First-principles data

According to scalar-relativistic MP2, a two-atom system of uncharged Ar and Cr in free space (lowest electronic state found, head-on collision, by centre-of-mass energy) (remark: not checked against measurements) has a distance of closest approach r_0 at E = 3000 eV of 0.3177 angstrom.
At the scalar-relativistic Hartree-Fock level, a two-atom system of uncharged Sc and As in free space (lowest electronic state found, head-on collision, by centre-of-mass energy) (remark: not checked against measurements) shows a distance of closest approach r_0 at E = 1000 eV of 0.534 angstrom and a distance of closest approach r_0 at E = 3000 eV of 0.3685 angstrom.
At the scalar-relativistic CCSD(T) level, a two-atom system of uncharged Tc and Ba in free space (lowest electronic state found, head-on collision, by centre-of-mass energy) (remark: not checked against measurements) shows a distance of closest approach r_0 at E = 10 eV of 1.697 angstrom, a distance of closest approach r_0 at E = 30 eV of 1.488 angstrom, a distance of closest approach r_0 at E = 100 eV of 1.226 angstrom, a distance of closest approach r_0 at E = 300 eV of 0.977 angstrom and a distance of closest approach r_0 at E = 1000 eV of 0.716 angstrom.
According to scalar-relativistic PBE0, a two-atom system of uncharged Ge and Sr in free space (lowest electronic state found, head-on collision, by centre-of-mass energy) (remark: not checked against measurements) has a distance of closest approach r_0 at E = 1000 eV of 0.613 angstrom and a distance of closest approach r_0 at E = 3000 eV of 0.4296 angstrom.
According to scalar-relativistic MP2, a two-atom system of uncharged Ru and Bi in free space (lowest electronic state found, head-on collision, by centre-of-mass energy) (remark: not checked against measurements; lacks spin-orbit coupling, which matters here; less sure, as one determinant describes the pair poorly) has a distance of closest approach r_0 at E = 100 eV of 1.268 angstrom.
At the scalar-relativistic Hartree-Fock level, an isolated pair of neutral S and Hf atoms (lowest electronic state found, head-on collision, by centre-of-mass energy) (remark: not checked against measurements) shows a distance of closest approach r_0 at E = 1000 eV of 0.576 angstrom and a distance of closest approach r_0 at E = 3000 eV of 0.4066 angstrom.
At the scalar-relativistic CCSD(T) level, an isolated pair of neutral O and Cl atoms (lowest electronic state found, head-on collision, by centre-of-mass energy) (remark: not checked against measurements) shows a distance of closest approach r_0 at E = 1000 eV of 0.3365 angstrom and a distance of closest approach r_0 at E = 3000 eV of 0.2049 angstrom.
According to scalar-relativistic ωB97M-V, an isolated pair of neutral O and Se atoms (lowest electronic state found, head-on collision, by centre-of-mass energy) (remark: not checked against measurements) has a distance of closest approach r_0 at E = 1 eV of 1.289 angstrom, a distance of closest approach r_0 at E = 3 eV of 1.249 angstrom, a distance of closest approach r_0 at E = 10 eV of 1.157 angstrom, a distance of closest approach r_0 at E = 30 eV of 1.021 angstrom, a distance of closest approach r_0 at E = 100 eV of 0.825 angstrom and a distance of closest approach r_0 at E = 300 eV of 0.614 angstrom.
At the scalar-relativistic Hartree-Fock level, a two-atom system of uncharged Ar and Re in free space (lowest electronic state found, head-on collision, by centre-of-mass energy) (remark: not checked against measurements) shows a distance of closest approach r_0 at E = 300 eV of 0.844 angstrom, a distance of closest approach r_0 at E = 1000 eV of 0.603 angstrom and a distance of closest approach r_0 at E = 3000 eV of 0.4261 angstrom.
According to scalar-relativistic LDA, an isolated pair of neutral Ag and Lu atoms (lowest electronic state found, head-on collision, by centre-of-mass energy) (remark: not checked against measurements) has a distance of closest approach r_0 at E = 1 eV of 1.936 angstrom, a distance of closest approach r_0 at E = 3 eV of 1.842 angstrom, a distance of closest approach r_0 at E = 10 eV of 1.658 angstrom, a distance of closest approach r_0 at E = 30 eV of 1.438 angstrom, a distance of closest approach r_0 at E = 100 eV of 1.176 angstrom and a distance of closest approach r_0 at E = 300 eV of 0.945 angstrom.
According to scalar-relativistic LDA, an isolated pair of neutral Se and In atoms (lowest electronic state found, head-on collision, by centre-of-mass energy) (remark: not checked against measurements) has a distance of closest approach r_0 at E = 1000 eV of 0.657 angstrom and a distance of closest approach r_0 at E = 3000 eV of 0.4673 angstrom.
At the scalar-relativistic Hartree-Fock level, a two-atom system of uncharged Al and Rb in free space (lowest electronic state found, head-on collision, by centre-of-mass energy) (remark: not checked against measurements) shows a distance of closest approach r_0 at E = 1 eV of 2.531 angstrom, a distance of closest approach r_0 at E = 3 eV of 2.154 angstrom, a distance of closest approach r_0 at E = 10 eV of 1.716 angstrom, a distance of closest approach r_0 at E = 30 eV of 1.371 angstrom, a distance of closest approach r_0 at E = 100 eV of 1.021 angstrom and a distance of closest approach r_0 at E = 300 eV of 0.731 angstrom.